DFT results

TiIr$_{2}$RhAl$_{4}$ (R$\bar{3}$m), (11$\bar{2}$0) surface plane, 8.5 Å film
functional: HSE06 hybrid DFT
remark: not the ground state
near-Fermi-level density of states (DOS, window half-width ≈ 0.2 eV): 0.336 states/eV per atom
spin polarisation near the Fermi level: -2.66 %

L12 Pt$_{3}$In, Au$_{Pt}$, 1 in 24
functional: r2SCAN+rVV10
near-Fermi-level density of states (DOS, window half-width ≈ 0.4 eV): 0.647 states/eV per atom

Ti$_{5}$B$_{6}$ (Cmmm), Ta$_{Ti}$ (site 3 of 3), 1 in 20
functional: r2SCAN meta-GGA
lattice constant a: 3.040 Å
lattice parameter b: 22.24 Å
lattice parameter c: 3.265 Å
doped-site bond distance d$_{avg}$, averaged over the 7 nearest neighbours: 2.390 Å
per-atom volume change ΔV/V$_{0}$: 0.283 %

Y$_{3}$TaO$_{7}$ (Cmcm)
functional: r2SCAN meta-GGA
lattice constant a: 7.405 Å
lattice parameter b: 10.49 Å
lattice parameter c: 7.466 Å

In$_{2}$AlAs$_{2}$Sb (I$\bar{4}$m2), (100) surface plane, 8.6 Å film
functional: HSE06 hybrid DFT
E$_{vac}$ − E$_{CBM}$: 3.8 eV

TlGaO2 (Ima2)
functional: HSE06 hybrid DFT
ΔE$_{f}$: -1.4 eV per atom

WMoSeTe3, neutral Te vacancy (site 1 of 3) in a sheet, 36-atom cell
functional: HISS
remark: doubtful
VBM depth below vacuum: 5.6 eV

ZrBr$_{2}$Cl (Amm2), neutral V$_{Br}$ (site 2 of 3), 32-atom cell, from the pure elements
functional: r2SCAN+D3(BJ)
formation enthalpy: 4.2 eV

chalcopyrite CdSnAs2 (I-42d)
functional: HSE03
computed energy gap between occupied and unoccupied states: 0.092 eV

Al$_{3}$BN$_{2}$P$_{2}$ (P3m1), (11$\bar{2}$0) surface plane, 6.6 Å film
functional: HSE12s
computed E$_{g}$: 2.4 eV

Cd3SSeTe (P6_3mc)
functional: PET-OMAD-S (machine-learned potential)
remark: without LO-TO splitting
maximum zone-center phonon frequency (no LO-TO splitting): 275 1/cm

Ba$_{2}$ThAg$_{2}$Se$_{5}$ (C2/m)
functional: MS1
orientationally averaged effective hole mass (harmonic average): 0.587 m_0

CaAl2Si2-type BaMg$_{2}$As$_{2}$, (11$\bar{2}$0) surface plane, 11.2 Å film
functional: HSE12s+SOC
computed E$_{g}$: 1.6 eV

GaB$_{4}$As$_{5}$ (Cm), Zn$_{Ga}$, 1 in 5
functional: r2SCAN meta-GGA
remark: doubtful: the moment doesn't fit the electron count, so bands are partly filled on this k-mesh
net spin magnetic moment per cell: 0.667 Bohr magnetons
largest atomic spin magnetic moment: 0.075 Bohr magnetons

SiBiTe3 (P-31m)
functional: DFT-LDA
remark: doubtful: it includes the strain energy of another functional's geometry
ΔE$_{f}$: -0.1 eV per atom

Sc$_{3}$SnO (Pm$\bar{3}$m), neutral V$_{Sc}$, 35-atom cell
functional: HSEsol
near-Fermi-level density of states (DOS, window half-width ≈ 0.4 eV): 0.718 states/eV per atom